Compound	Space group	Theory	Mean Bader charge (Sr) [e]	Mean Bader charge (Hf) [e]	Mean Bader charge (B) [e]	Mean Bader charge (O) [e]
SrHf(BO3)2	R-3	r2SCAN	1.70	2.80	2.42	-1.56